Calculated properties

According to r2SCAN+rVV10, a freestanding (001)-oriented antipolar Pbca HfO2 thin film with a thickness of 6 cation layers (-1.5% biaxially strained bare slab, indexed to a 10.0 × 5.2 × 5.0 Å cell) (remark: not checked against measurements; the k-mesh can miss a band edge) has an ionisation energy (mean of both faces) of 7.03 eV, an electron affinity (mean of both faces) of 2.95 eV and a calculated band gap (counting any surface states) of 4.09 eV.
At the one-shot HSE06 on r2SCAN+rVV10 orbitals and geometries level, a slab model of the tetragonal ZrO2 (101) surface (P42/nmc, free-standing, 3 cation layers) (4 adsorbed H2O per face per 45 Å² surface unit cell, indices based on a 3.6 × 3.6 × 5.2 Å unit cell) (remark: this method missed its lab check; sensitive to the arrangement of H; the k-mesh can miss a band edge) shows an ionisation energy (from the bulk band edge, mean of both faces) of 6.63 eV.
According to r2SCAN+rVV10, a free-standing (011) film of 16 cation layers cut from monoclinic (P21/c) Hf0.5Zr0.5O2 (Hf and Zr in alternate planes, bare) (remark: the same calculation in HSE06 missed its lab check; the k-mesh can miss a band edge) has an ionisation energy (from the bulk band edge, face with the higher vacuum level) of 6.33 eV and an ionisation energy (from the bulk band edge, face with the lower vacuum level) of 6.29 eV.
According to r2SCAN+rVV10, a free-standing slab model of the anatase (I41/amd) TiO2 (100) surface containing 8 cation layers (in-plane lattice: relaxed, reference area: as cut, surfaces: bare) (remark: not checked against measurements; the k-mesh can miss a band edge) has an ionisation energy (mean of both faces) of 7.38 eV, an electron affinity (mean of both faces) of 4.75 eV and a calculated band gap (counting any surface states) of 2.63 eV.